transition-state theory on optB88-vdW//r2SCAN+rVV10 run on amorphous Si3N4 with 4.3 NH2 and 4.3 NH per nm², reaction N-H* + Ru(EtCp)(NC4H4) → N-Ru(EtCp)* + pyrrole (Ru(EtCp)(NC4H4) = (ethylcyclopentadienyl)(pyrrolyl)ruthenium) at a full inhibitor layer of acetylacetone (enol) (bound by Hacac + NH2* → C5H7O2* + NH3; 3.4 per nm²), 1.16 nm² cell, gas at 10 Pa (remark: not checked against measurements; from a constrained structure, not a true saddle; its edge-sharing tetrahedra may be unusually reactive; one patch of a glass that a learned potential made; the final products' energy is unknown; the slab has a lower form; with estimated vibrations) finished: log10 of the net turnover frequency in s⁻¹ at 150 °C, neglecting competing reactions = -60.6, log10 of the net turnover frequency in s⁻¹ at 250 °C, neglecting competing reactions = -49.4, log10 of the net turnover frequency in s⁻¹ at 350 °C, neglecting competing reactions = -41.7
DFT-HSE06 run on B2 ScPt, relaxed using the r2SCAN functional (remark: the lattice has imaginary phonons at 295 K in one or more functionals) finished: ρ₀ × λ, isotropic constant electron mean free path = 7.52 ×10⁻¹⁶ Ω m²
r2SCAN-D4/SMD//B3LYP-D4 with 12 explicit outer waters run on [Sn(OH)₆]2- + C₂H₂O₄ = [Sn(C₂O₄)(OH)₄]2- + 2 H₂O (aqueous), ligand, in any protonation state: oxalate (remark: not checked against measurements, and ωB97M-V/SMD's mean absolute error on binding constants is 1.8 log units) finished: logarithmic equilibrium constant log K at 25 °C = 14.3
r2SCAN+rVV10 on r2SCAN geometries run on one Cu atom dissolved in the fluorosilicate dielectric (SiOF) with 7% F, averaged over cells with only the lowest-energy site of each counted (remark: not checked against measurements; the glass is a bond-switching model) finished: (+2/+1) double donor level above the valence band = 0.19 eV, (+1/-1) transition level above the valence band = 4.54 eV
transition-state theory on rev-vdW-DF2//r2SCAN+rVV10 run on amorphous SiO₂ with 4.1 OH/nm², reaction OH* + OctPO3H2 → C8H18O3P* + H2O (OctPO3H2 = octylphosphonic acid), 2.90 nm² supercell, gas pressure 10 Pa (remark: this method missed its lab check on sticking probabilities; one patch of a glass that a learned potential made; the slab has a lower form; with estimated vibrations) finished: k_B T² d ln k/dT for the reaction from the adsorbed state at 250 °C = 0.96 eV, log10 k_fwd (k_fwd in s⁻¹, adsorbed reactant) at 250 °C = 2.5, log10 of the rate constant of the reverse reaction in s⁻¹ at 250 °C = 7.7, lg of the reactive collision probability at the surface at 250 °C = -3.2
HSE06-D3(BJ)//r2SCAN+rVV10 run on α-AlF₃(01-12) with one extra AlF₃ formula unit, reaction Al* + 3 F* + 2 H2(g) → AlH2F(g) + 2 HF(g) at the added Al atom (originally bonded to 5 F), surface unit cell of 1.92 nm² (remark: r2SCAN+rVV10 missed its lab check on which materials etch) finished: energy of the overall reaction per atom removed = 6.30 eV
HSE06 on r2SCAN geometries run on amorphous In-Ga-Zn-O (In:Ga:Zn = 4:1:1), In atom (bonded to 5 O; 3.87 Å from the defect) at an O vacancy holding one H (charge -1; as H on metal; the missing O was bonded to 2 In and 2 Ga; nearest metals Ga at 1.8 Å, Ga at 2.2 Å, In at 2.3 Å, In at 2.3 Å and Ga at 3.4 Å) (remark: such values missed their lab check, which had only other elements; a learned potential made the glass; the structure isn't a minimum in HSE06; it may ionize in a larger cell; metals trap two of the electrons, and in HSE06 such forms are almost never as stable as charge +1) finished: ¹¹⁵In NMR quadrupolar coupling parameter C_Q = -227 MHz
DFT-PBEsol run on bcc Ta Σ3[1-10](774)/(558) ATGB (remark: the same calculation in r2SCAN missed its lab check; may depend on the cell's size) finished: excess energy of the grain boundary per unit area = 1.374 J/m²
LAK on r2SCAN geometries run on amorphous In-Ga-Zn-O (In:Ga:Zn = 3:1:2), O atom (bonded to 2 In and 2 Zn; 3.43 Å from the defect) at interstitial H (charge -1; as a hydroxyl; nearest metals Ga at 2.4 Å, In at 2.6 Å, In at 2.7 Å, Zn at 3.3 Å and In at 3.6 Å) (remark: such values missed their lab check; a learned potential made the glass; it may ionize in a larger cell; metals trap two of the electrons, and in HSE06 such forms are almost never as stable as charge +1) finished: ¹⁷O quadrupolar coupling constant C_Q = 1.88 MHz
ωB97M-V/SMD//B3LYP-D4 run on oxidation of the Si-Si linkage in Si(SiH₃)₂F-SiH₃ (a molecular model of silicon) in aqueous media with H₂O₂ as the oxidant, with 3 extra water molecules treated explicitly, 1 mol L⁻¹ etchant, oxidation via a multistep mechanism (remark: this method missed its lab check) finished: reactant complex (RC) electronic energy relative to infinitely separated reactants = -31.6 kJ/mol, ΔE_elec of TS1 (Si–O formation, H transfer) vs. separated reactants = -4.9 kJ/mol, electronic energy change on forming the intermediate adduct from the isolated reactants = -5.5 kJ/mol, electronic energy of the second transition state relative to the separated reactants (Si-O forms, Si-Si breaks, O-O breaks and H transfer) = 16.0 kJ/mol, ΔE_el(separated reactants → product complex) = -558.8 kJ/mol
r2SCAN+rVV10//rev-vdW-DF2 run on fragmentation of adsorbed SiH₃SiH₂ into SiH₃ and SiH₂ adspecies on Si-terminated Mo₅Si₃(110) (remark: not checked against measurements) finished: surface reaction energy ΔE, each adsorbate in its own cell = -0.70 eV
r2SCAN+rVV10 run on HfO₂ in the tetragonal P42/nmc structure with Gd replacing 6.25% of the cations, charge-balanced by vacancies on 1.56% of the O sites, on a (111) polar-phase template at -3% epitaxial strain, in its own energetically favored orientation, one Hf₃₀Gd₂O₆₃ quasirandom configuration (remark: not checked against measurements; the tetragonal cell is distorted, and is tetragonal only on average) finished: pseudocubic lattice parameter, shortest axis = 5.104 Å, length of the middle pseudocubic axis = 5.127 Å, longest cell edge in the pseudocubic setting = 5.260 Å
DLPNO-CCSD(T)/CBS//B3LYP-D4 plus ωB97M-V/SMD solvation run on Si-C bond-breaking step in wet etching of low-k SiCOH (modeled by the Si(OH)F₂-CH₃ cluster) by aqueous HF₂⁻, 3 added explicit waters, c(etchant) = 1 mol/L, along the associative path (remark: this method missed its lab check) finished: relative free energy ΔG of the adduct INT3 at 25 °C with the separated reactants as reference = 18.7 kJ/mol, Gibbs energy of the fourth transition state relative to the separated reactants (Si-C breaks and H transfer, 25 °C) = 128.6 kJ/mol, G(product complex) − G(separated reactants) at 25 °C = -110.3 kJ/mol
LAK on r2SCAN geometries run on amorphous In-Ga-Zn-O (In:Ga:Zn = 3:1:1), Zn atom (neighbours O at 1.94, 2.01 and 2.05 Å; H at 1.64 Å; nearest metal In at 3.10 Å; 1.64 Å from the defect) at an O vacancy holding one H (charge -1; as H on metal; the missing O was bonded to 2 In and 2 Zn; nearest metals Ga at 1.6 Å, In at 1.6 Å, Zn at 2.1 Å, Ga at 3.2 Å and Zn at 3.4 Å) (remark: such values missed their lab check; a learned potential made the glass; it may ionize in a larger cell; metals trap two of the electrons, and in HSE06 such forms are almost never as stable as charge +1; the sign means little, as η is near 1) finished: ⁶⁷Zn quadrupolar coupling constant C_Q = 19.0 MHz, EFG asymmetry parameter η = 0.91
LC-ωPBE-D3(BJ)/SMD//B3LYP-D4 run on solution-phase reaction HF + GeH₄ → GeH₃F + H₂ (solvent: water), un-ionized molecules at 1 M in pure water, without explicit solvation (remark: checked against only a few measurements; the continuum hydrates HF too weakly) finished: G(products) − G(reactants) at 25 °C = -26.1 kJ/mol
ωB97M-V/SMD//B3LYP-D4 run on Si–O scission (cluster: Si(OSiH₃)₂(CH₃)-OSiH₃, model for: low-k OSG, etchant: NH₃, solvent: water), 3 added explicit waters, c(etchant) = 1 mol/L, along the associative path (remark: this method missed its lab check) finished: reactant complex (RC) electronic energy relative to infinitely separated reactants = -30.5 kJ/mol, E_el(TS1, Si-N formation) − E_el(separated reactants) = -5.2 kJ/mol, electronic energy change on forming the intermediate adduct from the isolated reactants = -12.2 kJ/mol, TS2 electronic energy (Si-O bond breaks, vs. free reactants) = 54.3 kJ/mol, ΔE_el(separated reactants → product complex) = -8.5 kJ/mol